Simulation summary

- Pd8Zn2Bi (C2/m): PET-OMat-S (machine-learned potential) mean atomic volume 16.0 Å³ per atom
- C16H4I4As4 (P-1, #2), at 1.5 GPa: DFT (r2SCAN) calculated electronic band gap 0.00 eV